ordered CdTe0.8Se0.2 (P3m1, No. 156), point defect Be_i by r2SCAN+rVV10 (remark: with one Cd atom pushed out of its site, with the framework broken) → binding energy Eb of one inserted Be atom -1.60 eV